Computed values

Task: estimate the harmonic transition-state theory on optB88-vdW//rev-vdW-DF2 result for the reaction IrH(PF3)2* → IrH(PF3)* + PF3* on Ir(111) (remark: the same calculation in rev-vdW-DF2 missed its lab check on barriers; the saddle has no imaginary mode on a rigid slab).
Answer: log10(k1/s⁻¹), forward step, T = 200 °C 8.1, log10(k1/s⁻¹), forward step, T = 300 °C 8.8, log10(k1/s⁻¹), forward step, T = 400 °C 9.3 and log10 kb (s⁻¹ per site, unit coverages) at 300 °C 8.3

Q: What does HSE give for a Mo atom occupying an In lattice site in ordered In0.75Al0.25As in P-43m, No. 215 (chemically ordered alloy)?
A: The d_min(Mo–As), q = 0 is 2.53 Å and the molybdenum displacement from the lattice site in the 0 charge state is 0.04 Å.